Computed values

With DD-r2SCANH, we obtain for rock-salt NaCl a calculated bandgap of 8.92 eV. In the lab, NaCl (Fm-3m) shows a band gap of 8.8 eV (single crystal, approximate, from Wannier-Mott exciton series limit).